Computed values

a free-standing (100) film of 6 cation layers cut from polar orthorhombic (Pca21) ZrO2 (polar axis c, with 2 × (O replaced by 2 F) on each face per 26 Å² cell) was studied in PBEsol on r2SCAN+rVV10 geometries (remark: not checked against measurements; the bare film is only metastable), where its total-energy change per oxygen atom of the bare film replaced by 2 F, with uptake of HF and release of H2O (exothermic if negative) equals -2.001 eV.
Within r2SCAN on r2SCAN+rVV10 geometries, a free-standing (101) film of 12 cation layers cut from polar orthorhombic (Pca21) Hf0.5Zr0.5O2 (polar axis c, Hf and Zr in alternate planes, with 1 × (OH⁻ added on the positive face and H⁺ added on the negative face) per 37 Å² cell) (remark: not checked against measurements; the bare film is only metastable) is found to have a H2O adsorption energy per pair of charges placed on the faces, relative to the clean slab (negative if exothermic) of -3.662 eV.
Within one-shot HSE06 on r2SCAN+rVV10 orbitals and geometries, an unsupported 6-cation-layer HfO2 (010) slab cleaved from the antipolar Pbca phase (indexed with a = 10.0 Å, b = 5.2 Å, c = 5.0 Å, 2 × (O → 2 F) per 50 Å² surface cell on each side) (remark: not checked against measurements; the bare film is only metastable) is found to have a total-energy change per oxygen atom of the bare film replaced by 2 F, with uptake of HF and release of H2O (exothermic if negative) of -2.855 eV and an IE shift vs. bare film (from bulk E_v, avg. of both faces) of -0.92 eV.